[PET-OMat-S (machine-learned potential)] magnesium cobalt oxide MgCo2O3 (space group P3m1, No. 156): elastic stiffness c44 = 33.72 GPa, ν (Hill average) = 0.351, longitudinal sound velocity vl (polycrystalline) = 6.363 km s⁻¹, transverse sound velocity vt of the polycrystalline aggregate = 3.045 km s⁻¹, Debye characteristic temperature from elastic data = 441.8 K